DFT results

Task: estimate the harmonic transition-state theory on rev-vdW-DF2 result for C6* (chain) → CCCCC* + C* on Al-terminated RuAl(100) (chain-C6: a chain of bare carbon atoms) (remark: this method missed its lab check on barriers).
Answer: lg(k<sub>fwd</sub>/s⁻¹) at 200 °C -5.0, lg(k<sub>fwd</sub>/s⁻¹) at 300 °C -2.0, lg(k<sub>fwd</sub>/s⁻¹) at 400 °C 0.1 and log10 of the reverse rate constant in s⁻¹ at 300 °C, per site at unit coverages 2.2

Q: What does PBEsol ΔSCF on r²SCAN geometries give for C on Si's site next to interstitial F in diamond cubic Si (Fd-3m) (charge -1, atom: F with 2 Si at 1.89 to 2.01 Å, part of the defect) (remark: such values missed their lab check, which had only other elements; one k-point can split like atoms by about 0.3 eV)?
A: The F 1s core-level shift with respect to the fluorine interstitial in the +1 charge state is -3.44 eV.

Task: estimate the HSE06 on r²SCAN geometries result for a Ga atom (bonded to 4 O; 2.67 Å from the defect) at an O vacancy holding two H (charge +2; as one H on metal and a hydroxyl; the missing O was bonded to 2 In and 1 Ga; nearest metals Ga at 1.9 Å, In at 2.1 Å, In at 2.2 Å, Ga at 3.2 Å and Ga at 3.2 Å) in amorphous In-Ga-Zn oxide (In:Ga:Zn = 1:3:2) (remark: such values missed their lab check; a learned potential made the glass).
Answer: nuclear quadrupole coupling constant C_Q of ⁷¹Ga 18.7 MHz

Q: What does harmonic transition-state theory on rev-vdW-DF2 give for the reaction Ir(EtCp)(cod)* → Ir(cyclo[C(CHCH3)CHCHCHCH])(cod)* + H* on Si-terminated IrSi(011) (axes b < a < c) (cod: 1,5-cyclooctadiene) (remark: this method missed its lab check on barriers; the barrier may be too low, as DFT didn't follow the whole path; the barrier may be far too high, as the path may not begin at the reactant's lowest pose)?
A: The lg(k<sub>fwd</sub>/s⁻¹) at 200 °C is 3.6, the lg(k<sub>fwd</sub>/s⁻¹) at 300 °C is 5.3, the lg(k<sub>fwd</sub>/s⁻¹) at 400 °C is 6.4, the log10 of the reverse rate constant in s⁻¹ at 300 °C, per site at unit coverages is -5.5 and the log10 of the fraction of gas-phase collisions with the surface that lead to reaction at 300 °C is -1.9.